First-principles data

* PtPdAg2S4 (Pbam), (110)-oriented surface: r2SCAN (remark: may be polar) γ_surf 0.63 J/m2
* B4P4H16F4 (P21/m), (100)-oriented surface: r2SCAN+rVV10 γ_surf 0.09 J/m2
* MoNbZr7 (R3), (12-32)-oriented surface: r2SCAN γ_surf 1.76 J/m2
* Zr5Al3C (P63/mcm), (0001) surface: r2SCAN γ_surf 1.93 J/m2
* CdGe4Si4S (R3m), (11-20)-oriented surface: r2SCAN γ_surf 1.16 J/m2
* GaGeSiP (R3m), (01-15)-oriented surface: r2SCAN (remark: may be polar) γ_surf 1.26 J/m2
* IrSr4O6 (R-3c), (12-32)-oriented surface: r2SCAN γ_surf 1.13 J/m2
* TcW3 (Fm-3m), (111)-oriented surface: r2SCAN γ_surf 3.40 J/m2
* β-InSe (P63/mmc), (0001) surface: r2SCAN+rVV10 γ_surf 0.13 J/m2
* Ca2Mg(CO3)3 (P212121), (101) surface: r2SCAN γ_surf 0.41 J/m2
* PtZnTeO6 (P42nm), (210)-oriented surface: r2SCAN (remark: may be polar) γ_surf 1.48 J/m2
* PbP (Pmma), (012)-oriented surface: r2SCAN γ_surf 0.27 J/m2
* Te3Se3 (R-3), (2-1-13)-oriented surface: r2SCAN+rVV10 γ_surf 0.22 J/m2
* cuprite Cu2O, (221)-oriented surface: r2SCAN+rVV10 γ_surf 1.05 J/m2
* MgSn2Te3 (P-3m1), (11-22) surface: r2SCAN+rVV10 γ_surf 0.41 J/m2
* CsGeTe2 (P21/c), (112)-oriented surface: r2SCAN+rVV10 γ_surf 0.30 J/m2